Computed values

SnC7 (Cm) by PET-OMat-S (machine-learned potential) => mean atomic volume 10.7 Å³/atom
In2GaAlO6 (R3, no. 146) by MACE-MPA-0 (machine-learned potential) (remark: without LO-TO splitting) => highest optical phonon frequency at Γ 628 cm^-1